First-principles data

Within PBEsol on HSE06 geometries, Ca on Al's site next to Zn on Al's site in wurtzite AlN (space group P63mc) (charge -1, spin 1/2, about Cs symmetry, nucleus: Al with 4 N at 1.87 to 1.90 Å, 4.5 Å from the atom with the most spin, mean of 2 alike) (remark: rough, as it's sensitive to the k-mesh; the isotropic part lacks core polarization) is found to have an isotropic hyperfine parameter a for ²⁷Al of 0.76 MHz and an axial part b of the aluminum-27 hyperfine interaction (A∥ = A_iso + 2b) of 1.29 MHz.